{"compound": "an isolated pair of neutral H and Cs atoms", "system": "lowest electronic state found, spin-unrestricted", "method": "scalar-relativistic r2SCAN", "net number of unpaired spins at a separation of 1.5 Å": 0.00, "net number of unpaired spins at a separation of 1.6 Å": 0.00, "net number of unpaired spins at a separation of 1.8 Å": 0.00, "net number of unpaired spins at a separation of 2 Å": 0.00}
{"compound": "beta-Ga2O3", "system": "Ga-site K, Wyckoff letter i, multiplicity 4, bonded to 6 O, mean bond length 2.00 Å", "method": "DD-RSH-CAM", "remark": "a lower state may be missing; a further charge may be stable", "lowest stable defect charge state [e]": -2}
{"compound": "1T-HfS2", "space_group": "P-3m1", "system": "interstitial B, with the pure elements as reservoirs", "method": "rev-vdW-DF2 with HSE06 band edges", "remark": "a lower state may be missing; the guest may have taken a host atom's site; not converged with the cell's size; not checked against measurements", "energy of defect formation with the Fermi level at the gap centre [eV]": 1.15, "energetically most favorable charge state, Fermi level halfway between VBM and CBM [e]": 3}
{"compound": "uncovered TiN(100) vs. amorphous Si3N4 functionalized with NH2 at 4.3/nm² and NH at 4.3/nm²", "system": "initial uptake of RuO4 after the inhibitor pivalic acid (100 Pa; a layer with a one-molecule gap in each cell wherever it stays), at 10 Pa precursor", "method": "transition-state theory on optB88-vdW//r2SCAN+rVV10 (no better than guessing on published processes)", "remark": "r2SCAN+rVV10 missed its lab check on sticking probabilities; first steps on ideal surfaces, not a film's selectivity; one patch of a glass that a learned potential made; the slab has a lower form; this approach missed its lab check on selectivity; uptake on Si3N4 is rough; uptake on TiN(100) is rough", "orders of magnitude in uptake-rate ratio, TiN(100) over Si3N4, at 150 °C": 9.0, "orders of magnitude in uptake-rate ratio, TiN(100) over Si3N4, at 250 °C": 8.0, "orders of magnitude in uptake-rate ratio, TiN(100) over Si3N4, at 350 °C": 7.6}